[LAK on r²SCAN geometries] C2/m β-Ga2O3 with 1.67% Ce substitution on the Ga sublattice (6.3×10²⁰ dopants/cm³), periodically repeated neutral dopants, site with 6 O neighbors, r2SCAN lattice constants of the pristine host, no SOC (remark: not checked against measurements; dopant states pin the Fermi level, so the carrier count is an estimate): mean energy of the second-lowest majority-spin Ce f level in the conduction band (above the valence band edge) = 5.23 eV, bottom of the second-lowest majority-spin Ce f level in the conduction band (above the valence band edge) = 5.04 eV, top of the second-lowest majority-spin Ce f level in the conduction band (above the valence band edge) = 5.34 eV, filling of the second-lowest majority-spin Ce f level in the conduction band = 0.0 %, share on Ce of the second-lowest majority-spin Ce f level in the conduction band = 82 %